monoclinic Ga₃AlSeTe₅(010) slab (Cm), 4.1 Å film
functional: HISS
ionization potential: 6.24 eV

trigonal Rb₂NaMnH₆(112̄0) slab (P3̄m1), 8.9 Å film
functional: DFT-r2SCAN
ionization potential: 1.95 eV